Calculated properties

Formula; System; Functional; Remark; Result
HfCp2Cl2 adsorbed on hydroxylated monoclinic ZrO2(-111), with 4.5 bridging OH per nm²; coverage 0.75 per nm², intact; r2SCAN+rVV10; "partly dissociated, with a bond stretched by over 18%; at best metastable, as a reacted form is lower in r2SCAN+rVV10; a bond of the surface opens"; "net Bader charge of the adsorbate -0.09 e; adsorption-induced vacuum level shift 0.20 eV"
CHOH adsorbed on Mo(321) precovered with 9.0 CO per nm²; 1.11 nm² cell; rev-vdW-DF2; "the layer rearranges into a higher form than its reference, and a lower one may exist; the layer has a lower arrangement that the search missed; the search may have missed a lower arrangement of the layer"; "net Bader charge of the adsorbate -0.62 e; work function shift upon adsorption -0.53 eV; highest harmonic vibrational frequency of the adsorbate 3481 cm^-1"
CH3 adsorbed on Al-terminated RuAl(100) precovered with 1.9 dmbd per nm²; 1.61 nm² cell, dmbd: 2,3-dimethylbutadiene; rev-vdW-DF2; -; "net Bader charge of the adsorbate -0.79 e; work function shift upon adsorption 0.15 eV; highest harmonic vibrational frequency of the adsorbate 2957 cm^-1"
Zr(C₂H₄)F₃ adsorbate on D0₂₃-type ZrAl₃(110), Al termination; -; rev-vdW-DF2; -; "net Bader charge of the adsorbate -2.41 e; adsorbate-induced work function change, one adsorbate per 1.47 nm² -0.16 eV; highest harmonic vibrational frequency of the adsorbate 2967 cm^-1"
SF₆ on the bare palladium (111) surface; coverage 0.95 per nm², intact; r2SCAN+rVV10; -; "net Bader charge of the adsorbate -0.05 e; Δφ upon adsorption -0.18 eV"
H₂O adsorbed on Si-terminated PtSi(011) (axes b < a < c) with 15.8 Si per nm² adsorbed beforehand; 1.58 nm² cell; rev-vdW-DF2; "the surface itself rearranges; the search may have missed a lower arrangement of the layer"; "net Bader charge of the adsorbate -0.06 e; work function shift upon adsorption -0.33 eV; highest harmonic vibrational frequency of the adsorbate 3586 cm^-1"
ZnEt2 adsorbed on InP(100)-(2×2), ending in P dimers with one H each; coverage 0.72 per nm², intact; r2SCAN+rVV10; -; "net Bader charge of the adsorbate -0.04 e; adsorption-induced vacuum level shift -0.11 eV"
CH₃CHI adsorbed on Ru(0001) precovered with 1.9 chd per nm²; 1.59 nm² cell, chd: 1,3-cyclohexadiene; rev-vdW-DF2; an adsorbed state may be short-lived; "net Bader charge of the adsorbate -0.11 e; work function shift upon adsorption 0.33 eV; highest harmonic vibrational frequency of the adsorbate 3017 cm^-1"
CO/WC(0001) (W-terminated, clean); coverage 1.14 per nm², intact; r2SCAN+rVV10; -; "net Bader charge of the adsorbate -1.16 e; Δφ upon adsorption -0.19 eV"
ethanol adsorbed on clean Ag(111); coverage 0.87 per nm², intact; r2SCAN+rVV10; -; "net Bader charge of the adsorbate -0.01 e; Δφ upon adsorption -0.51 eV"
SiH3Cl adsorbed on Co/Si-terminated CoSi(100) precovered with 13.7 Si per nm²; 1.17 nm² cell; rev-vdW-DF2; -; "net Bader charge of the adsorbate -0.06 e; work function shift upon adsorption 0.06 eV; highest harmonic vibrational frequency of the adsorbate 2185 cm^-1"
CH₃C(CH₂)O adsorbate on W(110); -; rev-vdW-DF2; -; "net Bader charge of the adsorbate -1.10 e; adsorbate-induced work function change, one adsorbate per 1.14 nm² -0.49 eV; highest harmonic vibrational frequency of the adsorbate 3026 cm^-1"
ZrCl₄ on the GaN(0001) surface with three F atoms per four top-layer Ga; coverage 0.95 per nm², intact; r2SCAN+rVV10; "the slab has an unscreened polarization field; a bond of the surface opens"; "net Bader charge of the adsorbate 0.28 e; adsorption-induced vacuum level shift -0.09 eV"
SiF₄* on Si-terminated IrSi(011) (b < a < c) at a preadsorbed Cl coverage of 5.1 nm⁻²; 1.57 nm² cell; rev-vdW-DF2; -; "net Bader charge of the adsorbate -0.04 e; work function shift upon adsorption 0.03 eV; highest harmonic vibrational frequency of the adsorbate 983 cm^-1"
SiH3 adsorbed on Si-terminated tetragonal WSi2(112) precovered with 18.5 W per nm²; 1.24 nm² cell; rev-vdW-DF2; "an adsorbed state may be short-lived; the layer is metastable"; "net Bader charge of the adsorbate -0.52 e; work function shift upon adsorption 0.07 eV; highest harmonic vibrational frequency of the adsorbate 2135 cm^-1"
AlCl₃ adsorbate on the Al/Ni-terminated NiAl(110) surface carrying 3.0 C2H5C5H4 per nm²; 1.64 nm² cell; rev-vdW-DF2; -; "net Bader charge of the adsorbate -0.07 e; work function shift upon adsorption 0.99 eV; highest harmonic vibrational frequency of the adsorbate 518 cm^-1"
TaF₅ on TaSi₂(10-12) with Si termination and an F precoverage of 15.7 per nm²; 1.53 nm² cell; rev-vdW-DF2; "the surface itself rearranges; the layer rearranges into a lower form than its reference; an adsorbed state may be short-lived; it may split as it lands; the layer has a lower arrangement that the search missed; the search may have missed a lower arrangement of the layer; may include a further rebuilding of the surface"; "net Bader charge of the adsorbate -0.42 e; work function shift upon adsorption 0.01 eV; highest harmonic vibrational frequency of the adsorbate 704 cm^-1"
(CH₃)₃CNH₂ on Rh(111) precovered with C5HF6O2 (hfac) at 1.3 per nm²; 1.57 nm² cell, hfac: hexafluoroacetylacetonate; rev-vdW-DF2; -; "net Bader charge of the adsorbate 0.31 e; work function shift upon adsorption -0.68 eV; highest harmonic vibrational frequency of the adsorbate 3326 cm^-1"
cyclo[C(CCH2)CHCHCHCH] adsorbed on Ru/Si-terminated CsCl-type RuSi(110) precovered with 14.4 Si per nm²; 0.97 nm² cell; rev-vdW-DF2; -; "net Bader charge of the adsorbate -2.42 e; work function shift upon adsorption -0.50 eV; highest harmonic vibrational frequency of the adsorbate 3110 cm^-1"
cyclo[CCHCHCHCH] adsorbed on Si-terminated NiSi2(111) precovered with 5.2 CH3 per nm²; 1.15 nm² cell; rev-vdW-DF2; -; "net Bader charge of the adsorbate -1.48 e; work function shift upon adsorption -0.36 eV; highest harmonic vibrational frequency of the adsorbate 3107 cm^-1"
SiCl₄ on Ni/Si-terminated NiSi(111) at an initial Ni adatom coverage of 7.8 × 10¹⁴ cm⁻²; 1.16 nm² cell; rev-vdW-DF2; -; "net Bader charge of the adsorbate -0.02 e; work function shift upon adsorption -0.64 eV; highest harmonic vibrational frequency of the adsorbate 601 cm^-1"
SiH₃SiH₂SiH₂ on the Si-terminated CoSi₂(111) surface with a precoverage of 3.4 EtCp per nm²; 1.49 nm² cell; rev-vdW-DF2; the layer has a lower arrangement that the search missed; "net Bader charge of the adsorbate -0.10 e; work function shift upon adsorption 0.22 eV; highest harmonic vibrational frequency of the adsorbate 2155 cm^-1"
CH₃CH* on Al/Cu-terminated θ-CuAl₂(101); -; rev-vdW-DF2; -; "net Bader charge of the adsorbate -1.16 e; adsorbate-induced work function change, one adsorbate per 1.41 nm² -0.16 eV; highest harmonic vibrational frequency of the adsorbate 3000 cm^-1"
MoCl₅ on fluorinated β-phase Ga₂O₃(010) with terminal and bridging F densities of 2.9 and 8.7 nm⁻²; coverage 0.73 per nm², intact; r2SCAN+rVV10; "the surface is metastable, as it has a lower form; at best metastable, as a reacted form is lower in r2SCAN+rVV10"; "net Bader charge of the adsorbate 0.15 e; adsorption-induced vacuum level shift -0.96 eV; absolute value of the Hirshfeld magnetic moment on the adsorbate 0.98 μB"